The point defect Re_Al in RhAl [No. 221] was studied in optB86b-vdW on r²SCAN geometries (remark: not checked against measurements), where its defect formation energy of dissolved Re, chemical potentials fixed by bulk Re and bulk Al equals 4.29 eV.
substitutional F on the O site in amorphous In-Zn-O (In:Zn = 2:1) (E_F at the conduction band edge, referenced to half the total energies of F2 and O2) was studied in DD-PBE0 (remark: a learned potential made the glass; not checked against measurements; some sites trap no further electrons), where its site-to-site variation (standard deviation) of ΔH_f for the defect with charge +1 equals 0.26 eV.
the aqueous cleavage of the Si-N bond of SiF2-NH in the ring SiF2NH(SiH2NH) (a cluster model of silicon nitride) by H3PO4 (3 further explicit waters, etchant at 1 mol/L, associative path) was studied in ωB97M-V/SMD//B3LYP-D4 (remark: this method missed its lab check), where its electronic energy of the pre-reaction complex with respect to the separated reactants equals -29.0 kJ mol⁻¹, its electronic energy change from the separated reactants to the first intermediate (adduct) equals -34.6 kJ mol⁻¹, its electronic energy ΔE of the second TS (transfer of 2 H) measured from the separated reactants equals -25.4 kJ mol⁻¹, its electronic energy of the second intermediate (adduct) relative to the isolated reactants equals -131.5 kJ mol⁻¹, its electronic energy of the third saddle point (H transfer) relative to the separated-reactant limit equals -100.7 kJ mol⁻¹ and its electronic energy ΔE of the third reaction intermediate (adduct) measured from the separated reactants equals -110.3 kJ mol⁻¹.
Within rev-vdW-DF2, the reaction SiOC(CH3)(CHC(CH3)(O))* → acac* + Si* on Co/Si-terminated CoSi2(110) (acac: acetylacetonate) (remark: not checked against measurements) is found to have a reaction energy with each species adsorbed separately of -0.24 eV.
Within r²SCAN ΔSCF on r²SCAN+rVV10 geometries, a Cl atom (in Cl3Si; bonded to Si; one of 3 alike) of reacted SiHCl3 (split into Cl3HOSi (with OH from the slab, with no bond to the surface) and H (on Si)) on Si0.5Ge0.5(100) with Si–OH and Ge–H on every dimer, alternating sides along the dimer row (θ = 0.82 nm⁻²) (remark: its lab check passed, but had no case like this; one random arrangement of the alloy; other products may be lower) is found to have a Cl 2p3/2 binding energy (referenced to the vacuum level of the adsorbate-free surface, calibrated to one measured line) of 204.92 eV.
a regular Si atom (as a self-trapping site) near the interface of HfO2/nitrided SiO2 on Si(001) (1.2 Å into the amorphous SiO2 from interface 2, the first interface of SiO2 with HfO2, at a site bonded to 4 O) was studied in DFT-HSE06 (remark: one site in one model), where its net spin magnetic moment in charge state 0 equals 0.00 μB.
Within DFT (LDA), orthorhombic Pca2_1 Hf0.5Zr0.5O2 with Al and Ti on 6.25% and 3.12% of the cation sites and compensating V_O on 1.56% of the O sites (zero pressure, one Zr15Hf14Al2TiO63 SQS) (remark: not checked against measurements) is found to have an average high-frequency dielectric constant ε_∞ of 5.28.
Within DFT-r2SCAN, vacancy-mediated tin diffusion in HfB2 [No. 191] (substituting for Hf, as a complex with a vacant Hf site) (remark: this method missed its lab check; may not be converged with the cell's size; an upper bound) is found to have an extrinsic diffusion activation energy (fixed vacancy concentration) of 5.06 eV.